Computed values

Calculations on the band of the umbrella of GeH3 bonded to Ge (one mode per cell) at the reacting site after the step GeH4(g) → GeH3* + H* (at two bonded surface atoms (bare Ge and bare Ge)) on Ge(110) surface with all other sites capped by H (A<sub>cell</sub> = 1.4 nm²) with rev-vdW-DF2 (remark: not checked against measurements; the product may have lower forms) yield an I<sub>IR</sub> per cell (E ⊥ surface) of 82 km/mol.